When bulk zinc blende (F-43m) GaN is calculated with r²SCAN+rVV10 (remark: not checked against measurements), the volume per cation is 22.80 Å³ and the energy relative to the bulk wurtzite (P63mc) phase is 13.6 meV per cation.
We ran LAK ΔSCF on r²SCAN geometries on an In atom (with a share of the trapped electrons; neighbours O at 2.12, 2.15, 2.17 and 2.21 Å; nearest metal In at 2.91 Å; 3.73 Å from the defect) at an O vacancy holding one H (charge -1; as H on metal; the missing O was bonded to 2 In and 2 Zn; nearest metals Zn at 1.7 Å, Zn at 2.0 Å, In at 2.3 Å, In at 2.4 Å and Ga at 3.5 Å) in amorphous multicomponent oxide with In, Ga and Zn cations in a mole ratio of 5:1:3 (remark: not checked against measurements; a learned potential made the glass; it may ionize in a larger cell; metals trap two of the electrons, and in HSE06 such forms are almost never as stable as charge +1; without the cell's charged background, about 0.2 eV higher per unit of positive charge) and found that its core-level In 3d binding-energy shift (relative to its element's mean in the defect-free film) is -0.39 eV.
We ran RPBE//rev-vdW-DF2 on the reaction SiH3CH3* → SiH2CH3* + H* on Si-terminated NiSi2(111) precovered with 9.5 Cl per nm² (1.15 nm² cell) (remark: the surface itself rearranges; the layer rearranges into a higher form than its reference, and a lower one may exist) and found that its reverse activation barrier from the separately adsorbed products is 1.00 eV and its energy of the transition state relative to the gas-phase reactant is 2.78 eV.
When SiGe (F-43m) with Se on 1.56% of the Si sites (3.7×10²⁰ cm⁻³) (ordered alloy, periodic array of neutral dopants, at the undoped r2SCAN lattice, site symmetry -43m, no spin-orbit coupling) is calculated with r²SCAN (remark: not checked against measurements; its carriers are neither clearly free nor bound), the shift of the valence band edge on doping (aligned at the host's cores) is -0.045 eV, the spectral weight kept by the valence band edge is 98 % and the share of the valence band edge on Se is 0.9 %.